Calculated properties

We ran r²SCAN on calcium lead hafnium oxide (CaPb2Hf3O9) (Cmmm) (under 3 GPa pressure) and found that its volume is 13.6 Å³/atom.
When rhenium iron cobalt germanide (ReFeCoGe) (F-43m) is calculated with MACE-MPA-0 (machine-learned potential), the volume is 12.5 Å³/atom.